Q: What does r2SCAN with HSE06's shift give for amorphous Si51Al49 oxynitride with 23% N (remark: a learned potential made the glass)?
A: The calculated Tauc gap is 5.60 eV and the refractive index at 633 nm is 1.704.

Task: estimate the r2SCAN with HSE06's shift result for Te-Ge-S glass (31 at.% Ge and 31 at.% S, balance Te) (remark: a learned potential made the glass; this method failed a lab check: Tauc gap, between like materials).
Answer: calculated Tauc gap 0.853 eV

Q: What does r2SCAN with HSE06's shift give for tantalum lanthanum zirconium tellurium oxide glass (Ta0.5La0.24Zr0.19Te0.07O2.13) (remark: a learned potential made the glass)?
A: The calculated Tauc gap is 4.63 eV and the refractive index at 633 nm is 2.109.

Q: What does r2SCAN+rVV10 give for amorphous Ge35Se48Te17 (remark: a learned potential made the glass)?
A: The density is 4.596 g/cm³, the Young's modulus is 19.9 GPa, the mean coordination is 2.71, the mean bond length is 2.456 Å and the formation energy is -0.131 eV/atom.

Q: What does r2SCAN with HSE06's shift give for Te-Ge-Sb-In glass (29 at.% Ge, 23 at.% Sb and 7 at.% In, balance Te) (remark: a learned potential made the glass)?
A: The refractive index at 1550 nm is 5.016.

Task: estimate the r2SCAN meta-GGA result for amorphous Ge16As9P7Se68 (remark: a learned potential made the glass).
Answer: static dielectric constant 9.24

Q: What does r2SCAN meta-GGA give for aluminum hafnium titanium zirconium oxide glass (Al0.46Hf0.21Ti0.18Zr0.15O1.77) (remark: a learned potential made the glass)?
A: The static dielectric constant is 14.3.

Q: What does r2SCAN meta-GGA give for amorphous Al73Ta27 oxide (remark: a learned potential made the glass)?
A: The static dielectric constant is 11.0.

Task: estimate the r2SCAN with HSE06's shift result for Ge-Se-Te glass (30 at.% Se and 29 at.% Te, balance Ge) (remark: a learned potential made the glass; this method failed a lab check: Tauc gap, between like materials).
Answer: calculated Tauc gap 0.686 eV

Q: What does r2SCAN with HSE06's shift give for lanthanum tellurium oxide glass (La0.5Te0.5O1.75) (remark: a learned potential made the glass)?
A: The calculated Tauc gap is 3.78 eV and the refractive index at 633 nm is 2.029.

Q: What does r2SCAN with HSE06's shift give for amorphous Zn43In31Sn26 oxide (remark: a learned potential made the glass)?
A: The refractive index at 633 nm is 2.111.

Q: What does r2SCAN meta-GGA give for Sb-Te-As glass (34 at.% Te and 22 at.% As, balance Sb) (remark: a learned potential made the glass)?
A: The static dielectric constant is 45.4.